Within PET-MAD-S 1.6 (machine-learned potential), half-Heusler ZrCoBi (uniaxial [110] strain of -1%) is found to have an E(ε) − E(0) of 0.844 meV per atom and a σ (uniaxial, tension positive) of -1.424 GPa.
beryllia (I4/m) ((001) in-plane biaxial strain of +1.5%) was studied in Tersoff (force field), where its E(ε) − E(0) equals 4.709 meV per atom and its average of the two in-plane principal stresses (tension taken as positive) equals 5.081 GPa.
Pd2AuZn3 (P4/mmm) ((001) in-plane biaxial strain of +1.5%) was studied in PET-OMAD-S (machine-learned potential), where its E(ε) − E(0) equals 1.309 meV per atom and its average of the two in-plane principal stresses (tension taken as positive) equals 0.907 GPa.
MgAs2 (I4_122) (+3.6% [110]/[001] shear strain) was studied in PET-OMat-S+D3(BJ) (machine-learned potential), where its E(ε) − E(0) equals 2.033 meV per atom and its τ equals 0.758 GPa.
Within LDA, VNi6Bi (P4/mmm) ((001) in-plane biaxial strain of -1%) is found to have an E(ε) − E(0) of 1.912 meV per atom and an average of the two in-plane principal stresses (tension taken as positive) of -2.769 GPa.
Al2CS (P-4m2) (+2.25% shear strain between [001] and [110]) was studied in r2SCAN, where its E(ε) − E(0) equals 2.214 meV per atom and its τ equals 2.079 GPa.
Within SevenNet-0+D3(BJ) (machine-learned potential), Sr3PbSe4 (P4/mmm) ((001) in-plane biaxial strain of -0.5%) is found to have an E(ε) − E(0) of 0.519 meV per atom and an average of the two in-plane principal stresses (tension taken as positive) of -0.571 GPa.
Within LDA, Ga4NP2As (I-42m) (+5.4% [110]/[001] shear strain) is found to have an E(ε) − E(0) of 12.84 meV per atom and a τ of 4.299 GPa.
Within PET-OMAD-S (machine-learned potential), ordered In0.25Al0.75N (Amm2) ((001) in-plane biaxial strain of +1.5%) is found to have an E(ε) − E(0) of 3.429 meV per atom and an average of the two in-plane principal stresses (tension taken as positive) of 3.099 GPa.
Within PBEsol, ZrGeO4 (I41/amd) (+1% biaxial strain in the (001) plane, other dimensions held) is found to have an E(ε) − E(0) of 3.061 meV per atom and an average of the two in-plane principal stresses (tension taken as positive) of 4.058 GPa.
Na2PbGeSe4 (Cm) ((010) in-plane biaxial strain of +1.5%) was studied in PBEsol, where its E(ε) − E(0) equals 1.127 meV per atom and its average of the two in-plane principal stresses (tension taken as positive) equals 0.479 GPa.
Au2CuSn (R3m) ((10-10) in-plane biaxial strain of -1%) was studied in HSE06 (remark: doubtful), where its E(ε) − E(0) equals -0.590 meV per atom.
Within PBEsol, cadmium diphosphide (Pna2_1) ((001) in-plane biaxial strain of -2.4%) is found to have an E(ε) − E(0) of 8.658 meV per atom and an average of the two in-plane principal stresses (tension taken as positive) of -2.568 GPa.
Within r2SCAN, ordered CuIn0.5Al0.5S2 (I-42m) (ε = -4.5% along [001], all other strain components zero) is found to have an E(ε) − E(0) of 13.65 meV per atom and a σ (uniaxial, tension positive) of -5.066 GPa.
ordered Sn0.4Ge0.6S0.4Se0.6 (R3m) (uniaxial [0001] strain of -1.5%) was studied in LDA (remark: doubtful: it relaxed to a cell whose proportions differ from the given one's by over 8%), where its E(ε) − E(0) equals 0.723 meV per atom and its σ (uniaxial, tension positive) equals -0.728 GPa.
HfNb2N (P4/nmm) ((001) in-plane biaxial strain of +1%) was studied in PBEsol, where its E(ε) − E(0) equals 2.768 meV per atom and its average of the two in-plane principal stresses (tension taken as positive) equals 2.982 GPa.
Within r2SCAN, FrKI2 (R-3m) (+1.5% biaxial strain in the (0001) plane) is found to have an E(ε) − E(0) of 0.837 meV per atom and an average of the two in-plane principal stresses (tension taken as positive) of 0.169 GPa.
CsRbTe2 (Pmc21) (-1% biaxial strain in the (001) plane) was studied in PBEsol, where its E(ε) − E(0) equals 0.595 meV per atom and its average of the two in-plane principal stresses (tension taken as positive) equals -0.238 GPa.
Sr4Ti3O10 (I4/mmm) (-1% biaxial strain in the (001) plane) was studied in AM05, where its E(ε) − E(0) equals 2.806 meV per atom and its average of the two in-plane principal stresses (tension taken as positive) equals -3.390 GPa.
Within GFN1-xTB (tight binding), β-Sn (I41/amd) (+3% uniaxial strain along [110]) is found to have an E(ε) − E(0) of 4.845 meV per atom and a σ (uniaxial, tension positive) of 2.221 GPa.
La2O2Se (I4/mmm) (-0.5% biaxial strain in the (001) plane) was studied in MS1, where its E(ε) − E(0) equals 0.687 meV per atom and its average of the two in-plane principal stresses (tension taken as positive) equals -0.919 GPa.
Ag2AsS3 (Imm2) (ε_biax = -4.5% in the (100) plane, all other strains zero) was studied in LDA, where its E(ε) − E(0) equals 36.85 meV per atom and its average of the two in-plane principal stresses (tension taken as positive) equals -6.663 GPa.
Al5P3Sb2 (R3m) (-1.5% biaxial strain in the (10-10) plane) was studied in PBEsol, where its E(ε) − E(0) equals 4.620 meV per atom and its average of the two in-plane principal stresses (tension taken as positive) equals -2.000 GPa.
B1 magnesium selenide (uniaxial [111] strain of -0.75%) was studied in SCAN+rVV10, where its E(ε) − E(0) equals 0.451 meV per atom and its σ (uniaxial, tension positive) equals -0.898 GPa.